First-principles data

We ran r2SCAN meta-GGA on S4Sc3 (No. 12) and found that its modulus of rigidity (G) is 50.1 GPa, its E-modulus is 121 GPa, its Poisson's ratio is 0.21, its density is 3.10 g/cm³, its bulk modulus under hydrostatic loading is 69.3 GPa and its AU is 0.35. When YCrWO6 (P-31c) is calculated with r²SCAN+U, the principal EFG component Vzz at the W site is 8.65 ×10²¹ V/m², the (Vxx − Vyy)/Vzz at the W site is 0.00, the principal EFG component Vzz at the O site is -2.51 ×10²¹ V/m², the (Vxx − Vyy)/Vzz at the O site is 0.80, the size of the O NMR quadrupolar coupling CQ is 1.55 MHz and the maximum oxygen nuclear quadrupole resonance (NQR) frequency is 0.425 MHz. When La6AgZn3 (P21/m) is calculated with r2SCAN meta-GGA, the density of states at the Fermi level is 0.95 per eV per atom. We ran r²SCAN+U+rVV10 on PbMnCl4 (I41/amd) and found that its formation energy is -1.42 eV atom⁻¹. We ran r2SCAN meta-GGA on Pt4SnSb3 (Pmm2) and found that its reflectivity (450 nm) is 59 %, its reflectivity (550 nm) is 66 %, its reflectivity (633 nm) is 66 % and its reflectivity (650 nm) is 66 %. We ran r2SCAN meta-GGA on BaGa5Rh2 (No. 71) and found that its C44 is 31.7 GPa, its C55 is 28.1 GPa and its C66 is 44.4 GPa. We ran r2SCAN meta-GGA on the 119Sn Mössbauer resonance in AuBaPdSn2 (No. 129) and found that its average isomer shift relative to CaSnO3 or SnO2 is 2.00 mm/s. We ran r²SCAN+rVV10 on AgLaSe3Sr (No. 11) and found that its effective hole mass parallel to b is 0.29 mₑ, its hole effective mass along a is 1.6 mₑ and its hole effective mass mh* normal to the (001) plane is 4.7 mₑ. We ran r²SCAN with spin–orbit coupling on C16H16Cl2GaNO3 (No. 2) and found that its electronic band gap at the r2SCAN+SOC level is 1.85 eV. When Au2CuHfSc2Zn3 (No. 38) is calculated with r2SCAN meta-GGA, the hyperbolic spectral bandwidth Δ(ħω) is 0.00 eV and the mean imaginary part of the interband dielectric function from 800 to 2500 nm is 33. When C20H20CoN2O8 (No. 2) is calculated with r²SCAN+rVV10, the principal EFG component Vzz at the N site is -7.36 ×10²¹ V/m², the (Vxx − Vyy)/Vzz at the N site is 0.26, the size of the N NMR quadrupolar coupling CQ is 3.64 MHz, the maximum nitrogen nuclear quadrupole resonance (NQR) frequency is 2.96 MHz, the principal EFG component Vzz at the Co site is -13.1 ×10²¹ V/m² and the (Vxx − Vyy)/Vzz at the Co site is 0.71. When La2Pt3AuSi4 (P-4m2) is calculated with r2SCAN meta-GGA, the first-neighbor distance r(Pt–Si) is 2.45 angstrom, the first-neighbor distance r(Au–Si) is 2.55 angstrom and the first-neighbor distance r(La–Si) is 3.25 angstrom.